Simulation summary

Compound & Space group & Functional & Result \\
\hline
TiNbAl2 & P4/mmm & PBEsol & density ρ 5.05 g/cm³; energy relative to competing phases 4 meV per atom; density of states at the Fermi energy 0.62 per eV per atom \\
orthorhombic NiCaO$_3$ & Cmcm & r²SCAN & density ρ 4.90 g/cm³; energy relative to competing phases 86 meV per atom; atomization energy per atom 4.89 eV per atom \\
hexagonal AlTiMg$_2$B$_8$ & P6/mmm & r²SCAN & density ρ 3.23 g/cm³; energy relative to competing phases 11 meV per atom; atomization energy per atom 5.51 eV per atom; density of states at the Fermi energy 0.17 per eV per atom \\
Sr2CeS4 & Pbam & r2SCAN+rVV10 & density ρ 3.95 g/cm³; energy relative to competing phases 22 meV per atom; atomization energy per atom 5.22 eV per atom \\
half-Heusler AlLiGe & - & r²SCAN & density ρ 3.33 g/cm³; energy relative to competing phases -155 meV per atom; atomization energy per atom 3.38 eV per atom \\
orthorhombic HgKCsGe & Ama2 & r2SCAN+rVV10 & density ρ 5.06 g/cm³; energy relative to competing phases 47 meV per atom; atomization energy per atom 1.87 eV per atom \\
rhombohedral Sn$_3$CoF$_3$ & R3m & r2SCAN+rVV10 & density ρ 6.49 g/cm³; energy relative to competing phases 11 meV per atom; atomization energy per atom 4.10 eV per atom \\
orthorhombic CuCs$_2$P & Cmcm & r²SCAN & density ρ 4.53 g/cm³; energy relative to competing phases -26 meV per atom; atomization energy per atom 2.56 eV per atom \\